Calculated properties

Q: What does r2SCAN give for tetragonal KAg2PS4 in #121?
A: The vibrational Helmholtz energy A_vib at 50 K is 35 meV atom⁻¹, the vibrational Helmholtz energy A_vib at 100 K is 30 meV atom⁻¹, the vibrational Helmholtz energy A_vib at 200 K is 7 meV atom⁻¹, the vibrational Helmholtz energy A_vib at 298 K is -26 meV atom⁻¹, the vibrational Helmholtz energy A_vib at 600 K is -167 meV atom⁻¹ and the vibrational Helmholtz energy A_vib at 1000 K is -413 meV atom⁻¹.

Task: estimate the r²SCAN+rVV10 result for trigonal NiGa2S4 (nickel gallium sulfide) in #164.
Answer: vibrational Helmholtz energy A_vib at 50 K 43 meV atom⁻¹, vibrational Helmholtz energy A_vib at 100 K 41 meV atom⁻¹, vibrational Helmholtz energy A_vib at 200 K 27 meV atom⁻¹, vibrational Helmholtz energy A_vib at 298 K 4 meV atom⁻¹, vibrational Helmholtz energy A_vib at 600 K -108 meV atom⁻¹ and vibrational Helmholtz energy A_vib at 1000 K -315 meV atom⁻¹

Task: estimate the r²SCAN+rVV10 result for monoclinic SnSe3 in #11.
Answer: vibrational Helmholtz energy A_vib at 50 K 19 meV atom⁻¹, vibrational Helmholtz energy A_vib at 100 K 12 meV atom⁻¹, vibrational Helmholtz energy A_vib at 200 K -18 meV atom⁻¹, vibrational Helmholtz energy A_vib at 298 K -59 meV atom⁻¹, vibrational Helmholtz energy A_vib at 600 K -230 meV atom⁻¹ and vibrational Helmholtz energy A_vib at 1000 K -516 meV atom⁻¹

Task: estimate the r²SCAN+rVV10 result for monoclinic Tl4ThTe4 in #12.
Answer: vibrational Helmholtz energy A_vib at 50 K 9 meV atom⁻¹, vibrational Helmholtz energy A_vib at 100 K -3 meV atom⁻¹, vibrational Helmholtz energy A_vib at 200 K -44 meV atom⁻¹, vibrational Helmholtz energy A_vib at 298 K -97 meV atom⁻¹, vibrational Helmholtz energy A_vib at 600 K -305 meV atom⁻¹ and vibrational Helmholtz energy A_vib at 1000 K -641 meV atom⁻¹

Q: What does r²SCAN+rVV10 give for PbVO3Cl in Pnma?
A: The vibrational Helmholtz energy A_vib at 50 K is 58 meV atom⁻¹, the vibrational Helmholtz energy A_vib at 100 K is 55 meV atom⁻¹, the vibrational Helmholtz energy A_vib at 200 K is 39 meV atom⁻¹, the vibrational Helmholtz energy A_vib at 298 K is 16 meV atom⁻¹, the vibrational Helmholtz energy A_vib at 600 K is -94 meV atom⁻¹ and the vibrational Helmholtz energy A_vib at 1000 K is -295 meV atom⁻¹.

Task: estimate the r2SCAN result for ZnSeO4 in Cmcm.
Answer: vibrational Helmholtz energy A_vib at 50 K 72 meV atom⁻¹, vibrational Helmholtz energy A_vib at 100 K 70 meV atom⁻¹, vibrational Helmholtz energy A_vib at 200 K 60 meV atom⁻¹, vibrational Helmholtz energy A_vib at 298 K 43 meV atom⁻¹, vibrational Helmholtz energy A_vib at 600 K -44 meV atom⁻¹ and vibrational Helmholtz energy A_vib at 1000 K -215 meV atom⁻¹

Task: estimate the r²SCAN+rVV10 result for monoclinic Cs3InS3 in #12.
Answer: vibrational Helmholtz energy A_vib at 50 K 21 meV atom⁻¹, vibrational Helmholtz energy A_vib at 100 K 12 meV atom⁻¹, vibrational Helmholtz energy A_vib at 200 K -18 meV atom⁻¹, vibrational Helmholtz energy A_vib at 298 K -60 meV atom⁻¹, vibrational Helmholtz energy A_vib at 600 K -232 meV atom⁻¹ and vibrational Helmholtz energy A_vib at 1000 K -520 meV atom⁻¹

Task: estimate the r2SCAN result for Ir3S8 in R-3.
Answer: vibrational Helmholtz energy A_vib at 50 K 51 meV atom⁻¹, vibrational Helmholtz energy A_vib at 100 K 49 meV atom⁻¹, vibrational Helmholtz energy A_vib at 200 K 39 meV atom⁻¹, vibrational Helmholtz energy A_vib at 298 K 19 meV atom⁻¹, vibrational Helmholtz energy A_vib at 600 K -79 meV atom⁻¹ and vibrational Helmholtz energy A_vib at 1000 K -268 meV atom⁻¹

Q: What does r²SCAN+rVV10 give for orthorhombic LaAsTe in #62?
A: The vibrational Helmholtz energy A_vib at 50 K is 21 meV atom⁻¹, the vibrational Helmholtz energy A_vib at 100 K is 15 meV atom⁻¹, the vibrational Helmholtz energy A_vib at 200 K is -10 meV atom⁻¹, the vibrational Helmholtz energy A_vib at 298 K is -47 meV atom⁻¹, the vibrational Helmholtz energy A_vib at 600 K is -205 meV atom⁻¹ and the vibrational Helmholtz energy A_vib at 1000 K is -474 meV atom⁻¹.

Q: What does r²SCAN+rVV10 give for monoclinic Ho(OH)2Cl in #11?
A: The vibrational Helmholtz energy A_vib at 50 K is 138 meV atom⁻¹, the vibrational Helmholtz energy A_vib at 100 K is 136 meV atom⁻¹, the vibrational Helmholtz energy A_vib at 200 K is 128 meV atom⁻¹, the vibrational Helmholtz energy A_vib at 298 K is 112 meV atom⁻¹, the vibrational Helmholtz energy A_vib at 600 K is 34 meV atom⁻¹ and the vibrational Helmholtz energy A_vib at 1000 K is -119 meV atom⁻¹.

Q: What does r2SCAN give for monoclinic K3MoO3(PO4) in #12?
A: The vibrational Helmholtz energy A_vib at 50 K is 70 meV atom⁻¹, the vibrational Helmholtz energy A_vib at 100 K is 67 meV atom⁻¹, the vibrational Helmholtz energy A_vib at 200 K is 54 meV atom⁻¹, the vibrational Helmholtz energy A_vib at 298 K is 33 meV atom⁻¹, the vibrational Helmholtz energy A_vib at 600 K is -65 meV atom⁻¹ and the vibrational Helmholtz energy A_vib at 1000 K is -250 meV atom⁻¹.

Task: estimate the r2SCAN result for double perovskite strontium magnesium molybdate in #87.
Answer: vibrational Helmholtz energy A_vib at 50 K 62 meV atom⁻¹, vibrational Helmholtz energy A_vib at 100 K 60 meV atom⁻¹, vibrational Helmholtz energy A_vib at 200 K 49 meV atom⁻¹, vibrational Helmholtz energy A_vib at 298 K 31 meV atom⁻¹, vibrational Helmholtz energy A_vib at 600 K -63 meV atom⁻¹ and vibrational Helmholtz energy A_vib at 1000 K -243 meV atom⁻¹

Task: estimate the r²SCAN+U result for triclinic K2Mn(SO4)2·2H2O in #2.
Answer: vibrational Helmholtz energy A_vib at 50 K 130 meV atom⁻¹, vibrational Helmholtz energy A_vib at 100 K 128 meV atom⁻¹, vibrational Helmholtz energy A_vib at 200 K 118 meV atom⁻¹, vibrational Helmholtz energy A_vib at 298 K 103 meV atom⁻¹, vibrational Helmholtz energy A_vib at 600 K 25 meV atom⁻¹ and vibrational Helmholtz energy A_vib at 1000 K -126 meV atom⁻¹

Task: estimate the r2SCAN result for rhombohedral Zn3FeCr8S16 in #160.
Answer: vibrational Helmholtz energy A_vib at 50 K 46 meV atom⁻¹, vibrational Helmholtz energy A_vib at 100 K 44 meV atom⁻¹, vibrational Helmholtz energy A_vib at 200 K 33 meV atom⁻¹, vibrational Helmholtz energy A_vib at 298 K 12 meV atom⁻¹, vibrational Helmholtz energy A_vib at 600 K -91 meV atom⁻¹ and vibrational Helmholtz energy A_vib at 1000 K -287 meV atom⁻¹

Task: estimate the r2SCAN result for orthorhombic W2O3(PO4)2 in #62.
Answer: vibrational Helmholtz energy A_vib at 50 K 91 meV atom⁻¹, vibrational Helmholtz energy A_vib at 100 K 90 meV atom⁻¹, vibrational Helmholtz energy A_vib at 200 K 82 meV atom⁻¹, vibrational Helmholtz energy A_vib at 298 K 68 meV atom⁻¹, vibrational Helmholtz energy A_vib at 600 K -7 meV atom⁻¹ and vibrational Helmholtz energy A_vib at 1000 K -158 meV atom⁻¹

Task: estimate the r2SCAN result for orthorhombic GeRuS in #31.
Answer: vibrational Helmholtz energy A_vib at 50 K 46 meV atom⁻¹, vibrational Helmholtz energy A_vib at 100 K 44 meV atom⁻¹, vibrational Helmholtz energy A_vib at 200 K 33 meV atom⁻¹, vibrational Helmholtz energy A_vib at 298 K 12 meV atom⁻¹, vibrational Helmholtz energy A_vib at 600 K -93 meV atom⁻¹ and vibrational Helmholtz energy A_vib at 1000 K -289 meV atom⁻¹